Crystal; Space group; System; Theory; Remark; Result
Ta2WMn; P4/mmm; -; vdW-DF-cx; doubtful: it includes the strain energy of another functional's geometry; ΔE_f -0.1 eV per atom
Na2NiSnO4; P2/m; -; AK13; -; "calculated widest DOS gap near the Fermi level E_F 2.326 eV; calculated gap between the highest occupied and lowest unoccupied levels 2.326 eV"
GeSeTe; I212121; -; PBEsol; -; optical transition energy (median) 3.269 eV
Cd4Se3Te; Pm; -; DD-r2SCANH; -; "calculated widest DOS gap near the Fermi level E_F 1.584 eV; calculated gap between the highest occupied and lowest unoccupied levels 1.584 eV"
CaTlTeI; R3m; -; SCAN+rVV10; -; orientationally averaged effective hole mass (harmonic average) 0.495 m0
Mg2Al3GaO8; R-3m; -; PBEsol; -; volume per atom 10 Å³ per atom
SrMgAuAg; R3m; Sr-site La, on 1 of 13 sublattice sites; PBEsol; -; substitution energy 0.0 eV
Mo2ReSSe5; Cm; freestanding sheet, 2-layer; HSE06+D3(BJ); -; work function φ 4.0 eV
LaRuSn3; I4mm; (100) surface, 4.7 Å film; r2SCAN; doubtful; DOS near E_F (about ±0.2 eV) 0.510 states/eV per atom
Co2AgAl3; P4/mmm; -; LDA; -; DOS near E_F (about ±0.2 eV) 0.537 states/eV per atom
Hf4N5; I4/m; -; MACE-MPA-0 (machine-learned potential); -; "Voigt–Reuss–Hill shear modulus 123.5 GPa; E_VRH 307.2 GPa; C11 330.5 GPa; C12 53.92 GPa; C13 174.9 GPa; C33 408.9 GPa"
CrSb3S8; R-3m; -; rev-vdW-DF2; -; total magnetic moment per atom 0.1 μ_B/atom